Calculated properties

| compound | space group | theory | result |
|---|---|---|---|
| TlNiCl3 | Pm-3m | hybrid DFT (HSE06) | computed direct gap E$_g$^dir 3.08 eV |
| BeMnGe | P6$_3$/mmc | r²SCAN+rVV10 | V/N 13 Å3/atom |
| YLaGe$_3$ | Cmme | DFT (r2SCAN) | computed E$_g$ 0.0 eV |
| RbSbTe2 | R-3m | r²SCAN+rVV10, averaged at 300 K | average hole effective mass 0.95 m0 |